According to hybrid DFT (HSE06), Ta4In (C2/m) (remark: doubtful: it includes the strain energy of another functional's geometry) has a formation energy per atom of 0.0 eV per atom.
According to DFT (PBEsol), the (100) surface plane of Ag2Al (P4/nmm) (t_film = 4.3 Å) has an E_vac − EF of 4.4 eV.
According to r2SCAN+D4, a sheet of SbSeCl (R-3m) (2 layers) has a cleaving energy of 0.2 J m⁻².
At the vdW-DF-C09 level, Mn3Ge (R-3m) shows a magnetization M of 1.7 μ_B/atom. In experiments on Mn3Ge (D0_22, I4/mmm), the saturation moment per atom is 0.23 μB (298 K, composition Mn3.4Ge).
At the DFT (r2SCAN) level, NbNi9Si2 (P4/mmm) shows a DOS near EF (about ±0.4 eV) of 0.503 states/eV per atom.
At the DFT (PBEsol) level, MgLa3Al2 (P4/mmm) shows a lowest Γ-point phonon frequency excluding acoustic modes (imaginary reported as negative) of 65.55 cm^-1.
According to PET-MAD-S 1.6 (machine-learned potential), LiBaAlF6 (P312) has a formation energy per atom of -3.9 eV per atom.
According to hybrid DFT (HSE06), RhPt (R-3m) has a DOS near EF (about ±0.2 eV) of 1.090 states/eV per atom and a mean Fermi velocity ⟨vF⟩ of 5.006 10⁵ m/s.
According to DFT (LDA), Zr3FeSi3 (C2/m) has a DOS near EF (about ±0.4 eV) of 0.546 states/eV per atom.
According to HSE06+D3, a sheet of HgNO3I (Pnma) (2 layers) has a computed minimum direct energy gap of 3.824 eV.
According to r2SCAN+rVV10+SOC, FrAgF5 (C2/m) (remark: doubtful: it includes the strain energy of another functional's geometry) has a formation energy per atom of -1.7 eV per atom.
At the vdW-DF-C09 level, the (001) surface plane of RhAg8 (I4/mmm) (t_film = 6.1 Å) (remark: doubtful) shows a DOS near EF (about ±0.2 eV) of 0.383 states/eV per atom.